Computed values

## NaAuSe2 [P21/c], electrons
HSE06 + SOC results
S at carrier concentration 1e+18 cm⁻³ and T = 600 K: -713 uV/K
S at carrier concentration 1e+19 cm⁻³ and T = 600 K: -515 uV/K
S at carrier concentration 1e+20 cm⁻³ and T = 600 K: -318 uV/K
S at carrier concentration 1e+21 cm⁻³ and T = 600 K: -130 uV/K

## Ca3Ga2As4 [Pnnm, #58], electron transport
r²SCAN + SOC results
remark: The undoped crystal's own electrons and holes change the coefficient by 10 μV/K or more up to 10¹⁹ per cm³ at 900 K, and the second set's often at heavier doping and lower temperature too. Those values hang on the gap, and on giving electrons and holes the same relaxation time. r2SCAN usually makes a gap too narrow. HSE06 gives these bands a gap of 0.77 eV
S at carrier concentration 1e+18 cm⁻³ and T = 600 K: -500 uV/K
S at carrier concentration 1e+19 cm⁻³ and T = 600 K: -327 uV/K
S at carrier concentration 1e+20 cm⁻³ and T = 600 K: -179 uV/K
S at carrier concentration 1e+21 cm⁻³ and T = 600 K: -33 uV/K